Computed values

crystal	symmetry	case	method	remark	result
Rb2CuVS4	F222	-	r2SCAN+rVV10	-	ρ 3.32 g/cm³; energy above the lowest-energy combination of other phases 6 meV/atom; cohesive energy E_c 4.09 eV per atom
RhAsTe	P213	-	r²SCAN	-	magnetization M 0.00 μB/atom
CaS2O7	P21	-	GGA-PBE	-	atomic volume 17.7 A^3/atom
RuScMg2O6	P1, #1	-	r²SCAN	-	ΔH_f -2.52 eV per atom
AlYF6	Fm-3m, #225	-	r²SCAN	-	ρ 3.04 g/cm³; cohesive energy E_c 5.76 eV per atom
digold trioxide	Fdd2, #43	-	HSE	-	theoretical bandgap energy 2.52 eV
FeThI4Br2	C2/m	-	r2SCAN+U	-	theoretical bandgap energy 2.20 eV
Mn2NaN2	I4/mmm, #139	-	r²SCAN	-	magnetization M 0.00 μB/atom
GaLaN2	P2_1/c, #14	-	GGA-PBE	-	atomic volume 15.6 A^3/atom
ordered Cs0.25K0.25Li0.5Cl	I-4, #82	-	r2SCAN+rVV10	-	theoretical minimum direct band gap 5.59 eV
Nb2Ta2O5F10	Imm2, #44	-	r2SCAN+rVV10	-	ρ 5.03 g/cm³; cohesive energy E_c 6.02 eV per atom
Pb2CaTeO6	R-3, #148	-	DD-r2SCANH with spin-orbit coupling	-	theoretical bandgap energy 4.70 eV
AlCdGeN3	Cc, #9	-	HSEsol	-	magnetization M 0.00 μB/atom
chalcopyrite CdGeAs2	I-42d	-	r²SCAN	-	atomic volume 25.3 A^3/atom
Ni2BO3F	Pna2_1, #33	-	r2SCAN+U	-	ΔH_f -1.99 eV per atom
LiNi3O4	Immm	-	r2SCAN+U	-	theoretical bandgap energy 0.00 eV
W3Ni2K8O16	C2, #5	-	r2SCAN+U	the magnetic order is undecided	magnetization M 0.07 μB/atom
In3Hf4Ta3O20	P-1	-	r2SCANh	-	theoretical bandgap energy 5.23 eV
Cs2ZrO3	Cmcm	-	HSEsol	-	theoretical bandgap energy 5.39 eV
MnCr3V3O7(OH)7	P1	-	r2SCAN+U+rVV10	-	ΔH_f -1.91 eV per atom
InTl5Te3	P31m, #157	-	HSE	-	theoretical bandgap energy 0.06 eV
Fe2O5P	P4_122, #91	-	r2SCAN+U	-	ΔH_f -2.08 eV per atom
Bi3AuCa3Ba2	P6_3/mcm, #193	non-spin-polarized	r²SCAN	-	ρ 6.44 g/cm³; cohesive energy E_c 3.33 eV per atom; DOS at E_F 0.07 per eV per atom
Rb2Cu2TiS4	P42/mcm	-	GGA-PBE	-	ρ 3.68 g/cm³; energy above the lowest-energy combination of other phases -65 meV/atom; cohesive energy E_c 3.97 eV per atom